[ωB97M-V/SMD//B3LYP-D4 with 12 explicit outer waters and a learned potential's vibrations] aqueous conversion of [MoO2(C4H5O6)(OH)(H2O)] (octahedral, singlet, ligand bound by 1 alcohol OH and 1 carboxyl O, protonated at alcohol O, carboxyl O and coordinated alcohol O) to [MoO2(C4H5O6)(OH)(H2O)] (octahedral, singlet, ligand bound by 1 alcohol O and 1 carboxyl O, protonated at alcohol O and carboxyl O ×2), ligand, in any protonation state: L-tartrate (remark: not checked against measurements; unsure by about 10 kJ/mol): standard Gibbs energy difference (products − reactants) at 25 °C = 22.0 kJ/mol
[PBE0-D3(BJ)/SMD//B3LYP-D4 with no outer waters] aqueous conversion of [CrCl2(H2O)3] (square pyramidal, quintet) to [CrCl2(H2O)4] (octahedral, quintet), liquid water as the balancing species (remark: not checked against measurements): standard Gibbs energy difference (products − reactants) at 25 °C = 13.2 kJ/mol
[PBE0-D3(BJ)/SMD//B3LYP-D4 with no outer waters] aqueous conversion of [Zn(H3SiO4)(H2O)5]⁺ (octahedral, singlet, ligand bound by 1 O, protonated at O ×3) to [Zn(H3SiO4)(H2O)4]⁺ (trigonal bipyramidal, singlet, ligand bound by 1 O, protonated at O ×3), balanced by liquid water; ligand, in any protonation state: silicate (remark: not checked against measurements): standard Gibbs energy difference (products − reactants) at 25 °C = 2.8 kJ/mol
[LC-ωPBE-D3(BJ)/SMD//B3LYP-D4 with no outer waters] aqueous conversion of [Bi(CH3N5)(OH)(H2O)5]²⁺ (distorted pentagonal bipyramidal, singlet, ligand bound by 1 ring N, protonated at ring N) to [Bi(CH3N5)(OH)(H2O)3]²⁺ (square pyramidal, singlet, ligand bound by 1 ring N, protonated at ring N), balanced by liquid water; ligand, in any protonation state: 5-aminotetrazolate (remark: not checked against measurements): standard Gibbs energy difference (products − reactants) at 25 °C = -14.6 kJ/mol
[PBE0-D3(BJ)/SMD//B3LYP-D4 with no outer waters] aqueous conversion of [Cu(C2H3N3)(OH)] (linear, singlet, ligand bound by 1 ring N, protonated at ring N) to [Cu(C2H2N3)(H2O)] (linear, singlet, ligand bound by 1 ring N), balanced by liquid water; ligand, in any protonation state: 1,2,4-triazole (remark: not checked against measurements): standard Gibbs energy difference (products − reactants) at 25 °C = 0.3 kJ/mol
[r2SCAN-D4/SMD//B3LYP-D4 with no outer waters] aqueous conversion of [Mg(H2PO4)(H2O)5]⁺ (octahedral, singlet, ligand bound by 1 phosphoryl O, protonated at phosphoryl O ×2) to [Mg(H2PO4)(H2O)4]⁺ (trigonal bipyramidal, singlet, ligand bound by 1 phosphoryl O, protonated at phosphoryl O ×2), balanced by liquid water; ligand, in any protonation state: phosphate (remark: not checked against measurements): standard Gibbs energy difference (products − reactants) at 25 °C = 14.8 kJ/mol
[PBE0-D3(BJ)/SMD//B3LYP-D4 with no outer waters] aqueous conversion of [WO2(C2H5O2)(OH)(H2O)] (distorted octahedral, singlet, ligand bound by 1 alcohol O and 1 alcohol OH, protonated at coordinated alcohol O) to [WO2(C2H5O2)(OH)] (trigonal bipyramidal, singlet, ligand bound by 1 alcohol O and 1 alcohol OH, protonated at coordinated alcohol O), balanced by liquid water; ligand, in any protonation state: ethylene glycol (remark: not checked against measurements): standard Gibbs energy difference (products − reactants) at 25 °C = 4.6 kJ/mol
[r2SCAN-D4/SMD//B3LYP-D4 with no outer waters] aqueous conversion of [Pb(HO2)(H2O2)(OH)] (distorted trigonal pyramidal, singlet, ligand bound by 1 O and 1 OH, protonated at O ×2 and coordinated O) to [Pb(HO2)2(H2O)2] (seesaw, singlet, ligand bound by 2 O, protonated at O ×2), balanced by liquid water; ligand, in any protonation state: peroxide (remark: not checked against measurements): standard Gibbs energy difference (products − reactants) at 25 °C = 4.9 kJ/mol
[r2SCAN-D4/SMD//B3LYP-D4 with no outer waters] aqueous conversion of [Sn(NH3)(H2O)5]²⁺ (distorted pentagonal pyramidal, singlet) to [Sn(NH3)(H2O)3]²⁺ (seesaw, singlet), liquid water as the balancing species (remark: not checked against measurements): standard Gibbs energy difference (products − reactants) at 25 °C = -3.1 kJ/mol
[ωB97M-V/SMD//B3LYP-D4 with 12 explicit outer waters and a learned potential's vibrations] aqueous conversion of [Ba(H3SiO4)(H2O)7]⁺ (dodecahedral, singlet, ligand bound by 1 OH, protonated at O ×2 and coordinated O) to [Ba(H3SiO4)(H2O)8]⁺ (tricapped trigonal prismatic, singlet, ligand bound by 1 OH, protonated at O ×2 and coordinated O), balanced by liquid water; ligand, in any protonation state: silicate (remark: not checked against measurements; unsure by about 10 kJ/mol): standard Gibbs energy difference (products − reactants) at 25 °C = 9.0 kJ/mol
[PBE0-D3(BJ)/SMD//B3LYP-D4 with no outer waters] aqueous conversion of [WO(C4H4O5)(OH)2] (distorted octahedral, singlet, ligand bound by 1 alcohol O and 2 carboxyl O, protonated at carboxyl O) to [WO2(C4H5O5)(OH)(H2O)] (octahedral, singlet, ligand bound by 1 alcohol O and 1 carboxyl O, protonated at carboxyl O ×2), balanced by liquid water; ligand, in any protonation state: L-malate (remark: not checked against measurements): standard Gibbs energy difference (products − reactants) at 25 °C = 14.4 kJ/mol
[PBE0-D3(BJ)/SMD//B3LYP-D4 with no outer waters] aqueous conversion of [CrF3(OH)2(H2O)]²⁻ (octahedral, quartet) to [CrF3(OH)2]²⁻ (square pyramidal, quartet), liquid water as the balancing species (remark: not checked against measurements): standard Gibbs energy difference (products − reactants) at 25 °C = 12.3 kJ/mol
[ωB97M-V/SMD//B3LYP-D4 with 12 explicit outer waters and a learned potential's vibrations] the aqueous conversion of [ZnF4]²⁻ (tetrahedral, singlet) to [ZnF4(H2O)2]²⁻ (octahedral, singlet), balanced by liquid water (remark: not checked against measurements; unsure by about 10 kJ/mol): standard Gibbs energy difference (products − reactants) at 25 °C = 3.0 kJ/mol
[LC-ωPBE-D3(BJ)/SMD//B3LYP-D4 with no outer waters] aqueous conversion of [Cu(NH2OH)(OH)(H2O)3]⁺ (square pyramidal, doublet, ligand bound by 1 amine N, protonated at O on N) to [Cu(NH2OH)(OH)(H2O)4]⁺ (octahedral, doublet, ligand bound by 1 amine N, protonated at O on N), balanced by liquid water; ligand, in any protonation state: hydroxylamine (remark: not checked against measurements): standard Gibbs energy difference (products − reactants) at 25 °C = 6.8 kJ/mol
[r2SCAN-D4/SMD//B3LYP-D4 with no outer waters] aqueous conversion of [In(HCO3)(OH)(H2O)4]⁺ (octahedral, singlet, ligand bound by 1 O, protonated at O) to [In(HCO3)(OH)(H2O)5]⁺ (pentagonal bipyramidal, singlet, ligand bound by 1 O, protonated at O), balanced by liquid water; ligand, in any protonation state: carbonate (remark: not checked against measurements): standard Gibbs energy difference (products − reactants) at 25 °C = 15.7 kJ/mol
[r2SCAN-D4/SMD//B3LYP-D4 with no outer waters] the aqueous conversion of [Ge(H2PO4)(OH)3(H2O)] (trigonal bipyramidal, singlet, ligand bound by 1 phosphoryl O, protonated at phosphoryl O ×2) to [Ge(H2PO4)(OH)3(H2O)2] (octahedral, singlet, ligand bound by 1 phosphoryl O, protonated at phosphoryl O ×2), balanced by liquid water; ligand, in any protonation state: phosphate (remark: not checked against measurements): standard Gibbs energy difference (products − reactants) at 25 °C = 20.0 kJ/mol
[LC-ωPBE-D3(BJ)/SMD//B3LYP-D4 with no outer waters] aqueous conversion of [Ru(C3H10N2)(H2O)4]³⁺ (octahedral, doublet, ligand bound by 2 amine N) to [Ru(C3H11N2)(OH)(H2O)4]³⁺ (octahedral, doublet, ligand bound by 1 amine N, protonated at amine N), balanced by liquid water; ligand, in any protonation state: 1,3-diaminopropane (remark: not checked against measurements): standard Gibbs energy difference (products − reactants) at 25 °C = 38.0 kJ/mol
[LC-ωPBE-D3(BJ)/SMD//B3LYP-D4 with no outer waters] aqueous conversion of [Pb(HPO4)(H2O)3] (distorted pyramidal, with the ion at the apex, singlet, ligand bound by 1 phosphoryl O, protonated at phosphoryl O) to [Pb(HPO4)(H2O)4] (square pyramidal, singlet, ligand bound by 1 phosphoryl O, protonated at phosphoryl O), balanced by liquid water; ligand, in any protonation state: phosphate (remark: not checked against measurements): standard Gibbs energy difference (products − reactants) at 25 °C = 14.6 kJ/mol
[PBE0-D3(BJ)/SMD//B3LYP-D4 with no outer waters] aqueous conversion of [Zn(NH3)2(H2O)4]²⁺ (octahedral, singlet) to [Zn(NH3)2(H2O)2]²⁺ (tetrahedral, singlet), liquid water as the balancing species (remark: not checked against measurements): standard Gibbs energy difference (products − reactants) at 25 °C = -8.7 kJ/mol
[ωB97M-V/SMD//B3LYP-D4 with no outer waters] aqueous conversion of [BiCl4(H2O)2]⁻ (octahedral, singlet) to [BiCl4]⁻ (seesaw, singlet), liquid water as the balancing species (remark: not checked against measurements): standard Gibbs energy difference (products − reactants) at 25 °C = -8.4 kJ/mol
[PBE0-D3(BJ)/SMD//B3LYP-D4 with no outer waters] aqueous conversion of [Fe(CN)4(H2O)2]²⁻ (octahedral, singlet, ligand bound by 4 C) to [Fe(CN)4]²⁻ (tetrahedral, quintet, ligand bound by 4 C), balanced by liquid water; ligand, in any protonation state: cyanide (remark: not checked against measurements; a species may have a lower form): standard Gibbs energy difference (products − reactants) at 25 °C = -34.6 kJ/mol
[ωB97M-V/SMD//B3LYP-D4 with no outer waters] aqueous conversion of [Ga(NO2)(H2O)5]²⁺ (octahedral, singlet, ligand bound by 1 O) to [Ga(NO2)(H2O)4]²⁺ (capped octahedral, singlet, ligand bound by 1 N and 2 O), balanced by liquid water; ligand, in any protonation state: nitrite (remark: not checked against measurements): standard Gibbs energy difference (products − reactants) at 25 °C = 8.0 kJ/mol
[ωB97M-V/SMD//B3LYP-D4 with no outer waters] aqueous conversion of [In(C6H12NO4)(H2O)3]²⁺ (capped octahedral, singlet, ligand bound by 2 alcohol OH, 1 amine N and 1 carboxyl O, protonated at coordinated alcohol O ×2) to [In(C6H12NO4)(H2O)2]²⁺ (octahedral, singlet, ligand bound by 2 alcohol OH, 1 amine N and 1 carboxyl O, protonated at coordinated alcohol O ×2), balanced by liquid water; ligand, in any protonation state: bicinate (remark: not checked against measurements): standard Gibbs energy difference (products − reactants) at 25 °C = 14.7 kJ/mol
[PBE0-D3(BJ)/SMD//B3LYP-D4 with no outer waters] aqueous conversion of [TiO(HPO4)(H2O)4] (distorted octahedral, singlet, ligand bound by 1 phosphoryl O, protonated at phosphoryl O) to [Ti(H2PO4)(OH)3(H2O)2] (octahedral, singlet, ligand bound by 1 phosphoryl O, protonated at phosphoryl O ×2), balanced by liquid water; ligand, in any protonation state: phosphate (remark: not checked against measurements): standard Gibbs energy difference (products − reactants) at 25 °C = -6.4 kJ/mol